r2SCAN meta-GGA run on LiLuTaN3(131) surface (C2) finished: specific surface energy = 1.16 J/m²
the Boltzmann equation for a metal (r2SCAN, scaled by Ziman's formula, with PBEsol's spin-orbit correction) run on Ta4C3 (R3m) finished: phonon-limited resistivity at 77 K from the Ziman formula (r2SCAN, including any spin-orbit correction) = 8.77 μΩ-cm
r2SCAN meta-GGA run on Ge5Si11 (P1) finished: formation energy = 0.01 eV per atom
an index that was given by hand run on HfTaCN (P4/mmm), gap: HSE06, wavelength: 193, period: 100, width: 30, height: 150 (remark: with an index that was given by hand) finished: extinction ratio of the wire-grid polarizer at 193 nm = 33.0 dB, WGP transmittance T at λ = 193 nm = 25 %, thin-film refractive index (n) at λ = 193 nm = 2.42, 193 nm k value of the film = 1.58
r2SCAN+rVV10 run on In4BiTe2 (I41/amd), (100) surface finished: specific surface energy = 0.38 J/m²
r2SCAN with spin-orbit coupling run on CaPb3Se3S (Pm-3m) finished: electronic band gap (r2SCAN meta-GGA, SOC included) = 0.00 eV
r2SCAN+rVV10 run on Cd2ZnBe7Te10 (P-4m2), temperature: 300 finished: c-axis lattice thermal conductivity at 300 K from the Boltzmann transport equation with r2SCAN = 2.83 W/m·K
r2SCAN meta-GGA run on Ir2TeO6 (P42/mnm) finished: computed VBM–CBM gap = 0.00 eV
r2SCAN, with independent particles run on YIrGe (Pnma) finished: 193 nm k value of the film = 1.99, thin-film refractive index (n) at λ = 193 nm = 2.04, thickness needed to block 193 nm light to OD 3 = 53 nm
HSE06 hybrid DFT run on Ag2CuO4 (P21/c) finished: mean atomic volume = 12.1 A^3/atom
r2SCAN+rVV10 run on Ba2OSe (P4/nmm) finished: formation energy = -2.58 eV per atom
r2SCAN with independent particles and HSE06's gap, at long wavelengths run on Sc2WO6 (P2/c), gap: HSE06, wavelength: 589, thickness: 500 finished: zero-frequency IPA refractive index n(0) = 2.21, long-wavelength birefringence in the independent-particle approximation = 0.094
r2SCAN meta-GGA run on VCoB3 (Cmcm) finished: formation energy = -0.31 eV per atom
r2SCAN+rVV10 run on CdAlSbTe (Pmn21) finished: formation energy = -0.37 eV per atom
r2SCAN meta-GGA run on Mg2TiB6 (Pbam) finished: shear modulus = 129 GPa, Young's modulus (Y) = 310 GPa
r2SCAN meta-GGA run on Bi2Se2S (R-3m) finished: computed direct gap Eg^dir = 0.82 eV